H-terminated Si(001)-(2×1) under +3.0% in-plane strain, reaction SiCl2(g) + H* → SiHCl2* (insertion in a surface bond) at a surface Si atom, 2.51 nm² supercell; transition-state theory on rev-vdW-DF2//r2SCAN+rVV10 (remark: not checked against measurements); log10 of the rate of crossing the barrier in s⁻¹ (from the gas at 1 Torr, per free site, 400 °C): 0.5; log10 of the rate of crossing the barrier in s⁻¹ (from the gas at 1 Torr, per free site, 600 °C): 0.8; log10 of the rate of crossing the barrier in s⁻¹ (from the gas at 1 Torr, per free site, 800 °C): 1.0; log10 of the rate of crossing the barrier in s⁻¹ (from the gas at 1 Torr, per free site, 1000 °C): 1.2; log10 of the rate constant of crossing the barrier in s⁻¹ (from the adsorbed state, 400 °C): 7.1; log10 of the rate constant of crossing the barrier in s⁻¹ (from the adsorbed state, 600 °C): 8.3
(010)-oriented β-Ga₂O₃ with a hydroxylated surface, 5.8 terminal and 5.8 bridge-bonded OH per nm², reaction OH* + EtSH → SEt* + H2O (surface group's replacement), 1.37 nm² supercell; transition-state theory on HSE06-D3(BJ)//r2SCAN+rVV10 (remark: not checked against measurements; the products lie above the transition state); log10 of the rate of crossing the barrier in s⁻¹ (from the gas at 1 Torr, per free site, 200 °C): 4.3; log10 of the rate of crossing the barrier in s⁻¹ (from the gas at 1 Torr, per free site, 300 °C): 3.7; log10 of the rate of crossing the barrier in s⁻¹ (from the gas at 1 Torr, per free site, 400 °C): 3.2; log10 of the rate constant of crossing the barrier in s⁻¹ (from the adsorbed state, 100 °C): 8.8; log10 of the rate constant of crossing the barrier in s⁻¹ (from the adsorbed state, 200 °C): 9.7; log10 of the rate constant of crossing the barrier in s⁻¹ (from the adsorbed state, 300 °C): 10.2
otherwise H-saturated Ge(001)(2×1), reaction SiH3Cl(g) → SiH3* + Cl* (dissociative adsorption) at the two atoms of one dimer (bare Ge and bare Ge), 2.56 nm² supercell; transition-state theory on rev-vdW-DF2//r2SCAN+rVV10 (remark: r2SCAN+rVV10 missed its lab check on barriers); log10 of the rate of crossing the barrier in s⁻¹ (from the gas at 1 Torr, per free site, 300 °C): 0.4; log10 of the rate of crossing the barrier in s⁻¹ (from the gas at 1 Torr, per free site, 400 °C): 0.7; log10 of the rate of crossing the barrier in s⁻¹ (from the gas at 1 Torr, per free site, 500 °C): 0.9; log10 of the rate constant of crossing the barrier in s⁻¹ (from the adsorbed state, 300 °C): 7.8; log10 of the rate constant of crossing the barrier in s⁻¹ (from the adsorbed state, 400 °C): 8.4; log10 of the rate constant of crossing the barrier in s⁻¹ (from the adsorbed state, 500 °C): 8.8
Si(001)-(2×1):H, reaction GeH4(g) + H* → GeH3* + H2(g) (exchange with a surface group; the molecule's Ge atom gives one of its own H atoms to the leaving group, and takes the surface's) at a surface Ge atom next to Ge, 2.36 nm² supercell; transition-state theory on rev-vdW-DF2//r2SCAN+rVV10 (remark: not checked against measurements; a lower path may exist); log10 of the rate of crossing the barrier in s⁻¹ (from the gas at 1 Torr, per free site, 400 °C): -8.2; log10 of the rate of crossing the barrier in s⁻¹ (from the gas at 1 Torr, per free site, 600 °C): -5.1; log10 of the rate of crossing the barrier in s⁻¹ (from the gas at 1 Torr, per free site, 800 °C): -3.1; log10 of the rate of crossing the barrier in s⁻¹ (from the gas at 1 Torr, per free site, 1000 °C): -1.7
α-quartz SiO2(0001) with 9.7 geminal silanols per nm², etch step (*O)SiF3 + HCl(g) → *OH + SiClF3(g) (HCl breaking the last Si-O back bond; once the site has reacted with 1 HF), 1.44 nm² cell; transition-state theory on RPBE//r2SCAN+rVV10 (remark: r2SCAN+rVV10 missed its lab check on barriers); log10 of the rate of crossing the barrier in s⁻¹ (from the gas at 1 Torr, per free site, 25 °C): -30.0; log10 of the rate of crossing the barrier in s⁻¹ (from the gas at 1 Torr, per free site, 250 °C): -16.2; log10 of the rate of crossing the barrier in s⁻¹ (from the gas at 1 Torr, per free site, 600 °C): -8.8
amorphous AlF3, ligand transfer F* + SiCl4 → Cl* + SiFCl3, which hands Cl to a top Al atom (originally bonded to 5 F), 1.39 nm² cell; transition-state theory on r2SCAN+rVV10 (remark: this method missed its lab check on barriers; a higher saddle may lie on the way; one site of one small amorphous model; the barrier may be largely the molecule's release from another site); log10 of the rate of crossing the barrier in s⁻¹ (from the gas at 1 Torr, per free site, 150 °C): -4.6; log10 of the rate of crossing the barrier in s⁻¹ (from the gas at 1 Torr, per free site, 250 °C): -3.6; log10 of the rate of crossing the barrier in s⁻¹ (from the gas at 1 Torr, per free site, 350 °C): -2.9; log10 of the rate constant of crossing the barrier in s⁻¹ (from the adsorbed state, 150 °C): -1.4; log10 of the rate constant of crossing the barrier in s⁻¹ (from the adsorbed state, 250 °C): 1.1; log10 of the rate constant of crossing the barrier in s⁻¹ (from the adsorbed state, 350 °C): 2.8
β-Si3N4(0001) with 6.0 OH and 6.0 NH per nm², etch step (*N)SiF3 + H2O(g) → *NH + SiF3(OH)(g) (H2O breaking the last Si-N back bond; once the site has reacted with 2 HF), 1.50 nm² cell; transition-state theory on HSE06-D3(BJ)//r2SCAN+rVV10 with a ωB97M-V cluster correction (remark: r2SCAN+rVV10 missed its lab check on barriers; the surface is metastable, as it has a lower form); log10 of the rate of crossing the barrier in s⁻¹ (from the gas at 1 Torr, per free site, 25 °C): -16.3; log10 of the rate of crossing the barrier in s⁻¹ (from the gas at 1 Torr, per free site, 250 °C): -8.7; log10 of the rate of crossing the barrier in s⁻¹ (from the gas at 1 Torr, per free site, 600 °C): -4.5; log10 of the rate constant of crossing the barrier in s⁻¹ (from the adsorbed state, 25 °C): -14.2; log10 of the rate constant of crossing the barrier in s⁻¹ (from the adsorbed state, 250 °C): -3.1; log10 of the rate constant of crossing the barrier in s⁻¹ (from the adsorbed state, 600 °C): 2.8
bare GaAs(001)-c(4×4)α, reaction Zn(CH3)2(g) → ZnCH3* + CH3* (dissociative adsorption; ZnCH3 goes to the Ga atom and CH3 to the As atom) at the two atoms of one dimer (bare Ga and bare As), central dimer of the block, 1.28 nm² surface cell; transition-state theory on r2SCAN+rVV10 (remark: this method missed its lab check on barriers; a barrierless path may exist; a lower path may exist); log10 of the rate of crossing the barrier in s⁻¹ (from the gas at 1 Torr, per free site, 400 °C): 0.6; log10 of the rate of crossing the barrier in s⁻¹ (from the gas at 1 Torr, per free site, 550 °C): 0.9; log10 of the rate of crossing the barrier in s⁻¹ (from the gas at 1 Torr, per free site, 700 °C): 1.1; log10 of the rate constant of crossing the barrier in s⁻¹ (from the adsorbed state, 400 °C): 7.9; log10 of the rate constant of crossing the barrier in s⁻¹ (from the adsorbed state, 550 °C): 8.7; log10 of the rate constant of crossing the barrier in s⁻¹ (from the adsorbed state, 700 °C): 9.2
clean silicon (001) 2×1 surface with one tin atom in the nearest like top-layer site not bonded to the site, reaction GeH4(g) → GeH3* + H* (dissociative adsorption) at the two atoms of one dimer (bare Si and bare Si), 2.36 nm² supercell; transition-state theory on r2SCAN+rVV10 (remark: this method missed its lab check on barriers); log10 of the rate of crossing the barrier in s⁻¹ (from the gas at 1 Torr, per free site, 400 °C): 3.0; log10 of the rate of crossing the barrier in s⁻¹ (from the gas at 1 Torr, per free site, 600 °C): 3.0; log10 of the rate of crossing the barrier in s⁻¹ (from the gas at 1 Torr, per free site, 800 °C): 3.0; log10 of the rate of crossing the barrier in s⁻¹ (from the gas at 1 Torr, per free site, 1000 °C): 3.1; log10 of the rate constant of crossing the barrier in s⁻¹ (from the adsorbed state, 400 °C): 9.7; log10 of the rate constant of crossing the barrier in s⁻¹ (from the adsorbed state, 600 °C): 10.3
am-Al₂O₃ with 7.2 F per nm² of surface, ligand transfer F* + SiCl3(CH3) → Cl* + SiFCl2(CH3), which hands Cl to a top Al atom (originally bonded to 2 O and 2 F), 1.11 nm² supercell; transition-state theory on HSE06-D3(BJ)//r2SCAN+rVV10 (remark: r2SCAN+rVV10 missed its lab check on barriers; one patch of a glass that a learned potential made; the barrier may be largely the molecule's release from another site; the surface is metastable, as it has a lower form); log10 of the rate of crossing the barrier in s⁻¹ (from the gas at 1 Torr, per free site, 150 °C): 0.1; log10 of the rate of crossing the barrier in s⁻¹ (from the gas at 1 Torr, per free site, 250 °C): 0.1; log10 of the rate of crossing the barrier in s⁻¹ (from the gas at 1 Torr, per free site, 350 °C): 0.1; log10 of the rate constant of crossing the barrier in s⁻¹ (from the adsorbed state, 150 °C): 2.8; log10 of the rate constant of crossing the barrier in s⁻¹ (from the adsorbed state, 250 °C): 4.4; log10 of the rate constant of crossing the barrier in s⁻¹ (from the adsorbed state, 350 °C): 5.6
otherwise H-covered 4H-SiC(000-1) with bilayer steps, reaction SiH3CH3(g) → SiH2CH3* + H* (dissociative adsorption) at two neighbouring atoms of a step's edge (bare Si and bare Si), 2.62 nm² cell; transition-state theory on RPBE//r2SCAN+rVV10 (remark: r2SCAN+rVV10 missed its lab check on barriers; a barrierless path may exist; a spin crossing wasn't calculated; a structure isn't fully relaxed; its electronic state is in doubt); log10 of the rate of crossing the barrier in s⁻¹ (from the gas at 1 Torr, per free site, 1100 °C): 1.2; log10 of the rate of crossing the barrier in s⁻¹ (from the gas at 1 Torr, per free site, 1350 °C): 1.5; log10 of the rate of crossing the barrier in s⁻¹ (from the gas at 1 Torr, per free site, 1600 °C): 1.8
hydroxylated anatase-phase TiO₂ (001), terminal OH site density 4.7 per nm², reaction O-H* + InMe3 → O-InMe2* + CH4 (first ligand exchange), 1.28 nm² supercell; transition-state theory on HSE06-D3(BJ)//r2SCAN+rVV10 (remark: r2SCAN+rVV10 missed its lab check on barriers); log10 of the rate of crossing the barrier in s⁻¹ (from the gas at 1 Torr, per free site, 400 °C): 4.2; log10 of the rate constant of crossing the barrier in s⁻¹ (from the adsorbed state, 100 °C): 7.9; log10 of the rate constant of crossing the barrier in s⁻¹ (from the adsorbed state, 200 °C): 9.0; log10 of the rate constant of crossing the barrier in s⁻¹ (from the adsorbed state, 300 °C): 9.7; log10 of the rate constant of crossing the barrier in s⁻¹ (from the adsorbed state, 400 °C): 10.2